1. NaLiMnS2 (space group P3m1): r²SCAN+rVV10 total magnetic moment per atom 0.00 Bohr magnetons per atom
2. BaCuSi2O6 (space group I4/mmm): r²SCAN+rVV10 formation enthalpy -2.73 eV per atom
3. PbCaSr (space group Pnma): HSE06 formation enthalpy -0.69 eV per atom
4. RbNaCdO2 (space group C2/c): HSE06 computed minimum direct band gap 2.57 eV